When ReMo3S5Te3 [P3m1] is calculated with r2SCAN, the electronic density of states near the Fermi level (within about 0.4 eV) is 0.248 states/eV per atom.